Simulation summary

AM05 predicts that LiRhSe₂ (P-3m1, no. 164) (remark: doubtful) has an average electron effective mass of 0.26 m₀.
r2SCAN meta-GGA predicts that MgS (Cmc2₁, no. 36) has an average electron effective mass of 0.28 m₀.
mBJ predicts that Cs4Te3Se3 (P1) has an average electron effective mass of 0.52 m₀.
TPSS predicts that Cs₂HfCl₅I (I4mm, no. 107) (remark: doubtful) has an average electron effective mass of 1.93 m₀.
DFT (PBEsol) gives ScAlTa₂O₈ (P1, no. 1) (remark: doubtful) an average electron effective mass of 2.57 m₀.
r2SCAN meta-GGA gives Mg₅ZnS₅Se (R3, no. 146) an average electron effective mass of 0.26 m₀.
HSE12+SOC predicts that a freestanding sheet of Pb₄O₂SBr₂ (C2/m, no. 12) (layer number N = 1) has an average electron effective mass of 0.36 m₀.
DFT-LDA predicts that a freestanding sheet of HfZrS₃Se (C2/m, no. 12) (2-layer slab) has an average electron effective mass of 0.36 m₀.